Computed values

Formula & Symmetry & Case & Functional & ΔE_sub [eV] \\
\hline
HfNb₂Mo₃ & P4/mmm & titanium on the niobium site, 1 in 8 & DFT-r2SCAN & 0.25 \\
Ti2Rh4Ni2B & I4/mmm & V substituting for Ti, 1 in 8 & DFT-HSE06 & 1.70 \\
Hf₄Zr₃N₈ & C2/m & molybdenum on the zirconium site (site 2 of 2), 1 in 6 & DFT-HSE06 & 3.75 \\
LaIr₃Ni₂ & P6/mmm & iron on the nickel site, 1 in 12 & DFT-r2SCAN & 0.27 \\